At the r2SCAN level, BaPdO3 [C2/m, monoclinic] shows a ∂Eg/∂p of -0.9 meV/GPa, a computed band-gap deformation potential dE_g/d ln V of 0.07 eV, a computed volume deformation potential of the minimum direct band gap of -0.86 eV and a K of 78.4 GPa.
At the r2SCAN level, Sc4FeAg3 [P4/mmm, tetragonal] shows an unscreened intraband plasma energy of 4.77 eV, a minimum unscreened plasma energy over polarizations of 3.97 eV, a lowest plasmon frequency of 11.55 eV, a localized surface plasmon resonance quality factor −ε1/ε2 at 633 nm of 0.29, a total solar absorptance of an opaque surface of 42 % and a visible light transmittance of a 10 nm film of 45 %.
According to r²SCAN+rVV10, Hg4CdTeSe4 [I-4m2] has a Vzz at the Cd nucleus of 1.80 ×10²¹ V/m², an electric field gradient asymmetry η at the cadmium nucleus of 0.00, a Vzz at the Te nucleus of 8.83 ×10²¹ V/m² and an electric field gradient asymmetry η at the tellurium nucleus of 0.00.
According to r2SCAN, La3Pt3Zn [Cmcm] has a CIE 1976 lightness of 78, an a* of 0.00, a colour coordinate b* of 15 and a chroma C* of 15.
According to r²SCAN+U, SrAgPuCl6 [P-31c, trigonal] has an atomic volume of 29.2 Å³/atom.
At the r2SCAN level, AgMn3Cr8S16 [R3m, rhombohedral] shows an Ag atomic magnetic moment μ(Ag) of -0.07 μ_B.
According to r²SCAN+U, Rb2CuZnF6 [Pmmm, orthorhombic] has an occupation n_2p per F atom of 5.8 and an occupied F 2p band center relative to the valence band maximum of -2.84 eV.
According to r2SCAN, EuPt4Ag [F-43m] has a Vzz at the Eu nucleus of 0.00 ×10²¹ V/m² and a Vzz at the Ag nucleus of 0.00 ×10²¹ V/m².
At the r²SCAN+rVV10 level, Bi2Se2ICl [P3m1, trigonal] shows an atomic volume of 32.1 Å³/atom.
According to r²SCAN+U, NiAuF5 [C2/c, monoclinic] has a me*[010] of 12 m_e and an effective mass of electrons at an angle of 3° to [101] of 17 m_e.
According to r²SCAN shifted to the HSE06 gap, KNaReH9 [Pnma, orthorhombic] has a lowest photon energy with direct absorption coefficient α_dir ≥ 1 μm⁻¹ of 6.76 eV, a computed offset of the absorption onset above the band gap of 0.08 eV, a lowest photon energy with direct absorption coefficient α_dir ≥ 10 μm⁻¹ of 6.85 eV, a direct optical absorption coefficient α at λ = 589 nm of 0.00 per μm and an ideal PCE at 0.5 μm absorber thickness (direct transitions only) of 0.0 %.
At the r²SCAN+rVV10 level, Ag2CdSnSe4 [Pm, monoclinic] shows an occupation n_4d per Ag atom of 9.8, a band center ε_4d − EF of occupied Ag states of -3.50 eV, an occupation n_4d per Cd atom of 10, a band center ε_4d − EF of occupied Cd states of -8.28 eV, an occupation n_5s per Sn atom of 1.3 and a band center ε_5s − EF of occupied Sn states of -8.62 eV.
At the r²SCAN+rVV10 level, Y5SnTe5 [C2/m, monoclinic] shows a computed energy gap of 0.00 eV.
According to r²SCAN + spin-orbit coupling, Ti3CrPt12 [P4/mmm, tetragonal] has a magnetocrystalline anisotropy constant of -0.65 MJ/m³, an anisotropy energy E_ani of -0.98 meV per magnetic atom and a spin magnetization of 0.17 T.
According to r2SCAN, DyPt2Ge2 [P4/nmm, tetragonal] has a ΔHf of -0.94 eV/atom.
At the r2SCAN level, ordered La3Sn0.5Ge0.5 [P4/mmm, tetragonal] shows a second-order elastic constant C11 of 67.0 GPa, a second-order elastic constant C12 of 35.0 GPa, a second-order elastic constant C13 of 33.1 GPa, a second-order elastic constant C33 of 68.7 GPa, a second-order elastic constant C44 of 29.2 GPa and a second-order elastic constant C66 of 30.0 GPa.
According to r²SCAN+rVV10 shifted to the HSE06 gap, RbNa3Pa4S12 [Im-3, cubic] has a zero-frequency electronic refractive index of 2.57, a clamped-ion dielectric permittivity ε(∞) of 6.61, a n(589 nm) of 2.93, a lowest photon energy with direct absorption coefficient α_dir ≥ 1 μm⁻¹ of 2.72 eV, a computed offset of the absorption onset above the band gap of 0.02 eV and a lowest photon energy with direct absorption coefficient α_dir ≥ 10 μm⁻¹ of 2.74 eV.
At the r2SCAN level, ScFe2B6 [Immm, orthorhombic] shows a scandium 3d density of states at the Fermi energy per eV per scandium atom of 0.21, an iron 3d density of states at the Fermi energy per eV per iron atom of 0.74 and a boron 2p density of states at the Fermi energy per eV per boron atom of 0.10.
At the r2SCAN level, Ag2CoCr2S6 [C2/m, monoclinic] shows a Vzz at the Cr nucleus of 1.78 ×10²¹ V/m², an electric field gradient asymmetry η at the chromium nucleus of 0.94, a magnitude of e²qQ/h at the Cr site of 6.46 MHz and a Cr NQR frequency ν_NQR (highest line) of 3.68 MHz.
According to r²SCAN+rVV10, Cs3TcN3 [C2/m, monoclinic] has a ΔE_hull of 0.0 meV/atom, a cohesive energy per atom of 3.75 eV/atom and a calculated density of 5.25 g/cm3.
At the r²SCAN+rVV10 level, C24H22Na2O12P4 [P-1, triclinic] shows an average atomic basin volume of sodium from Bader analysis of 8.2 Å³, an average atomic basin volume of hydrogen from Bader analysis of 4.8 Å³, an average atomic basin volume of carbon from Bader analysis of 11.4 Å³, an average atomic basin volume of phosphorus from Bader analysis of 3.5 Å³ and an average atomic basin volume of oxygen from Bader analysis of 17.2 Å³.
According to r2SCAN, Zr2Pt2Cu2InAl [P-4m2, tetragonal] has a volume-specific absorption cross-section σ_abs/V of a small sphere in H₂O (400–700 nm) of 13 μm²/μm³ and a volume-specific absorption cross-section σ_abs/V of a small sphere in H₂O (700–1350 nm) of 3.5 μm²/μm³.
According to r2SCAN, Y3Zn4Ga2 [C2/m, monoclinic] has an average atomic basin volume of yttrium from Bader analysis of 16.4 Å³, an average atomic basin volume of zinc from Bader analysis of 20.7 Å³ and an average atomic basin volume of gallium from Bader analysis of 24.2 Å³.
According to r2SCAN, ScHf5N4 [C2/m, monoclinic] has a nearest-neighbour Hf–N distance of 2.20 Å and a nearest-neighbour Sc–N distance of 2.21 Å.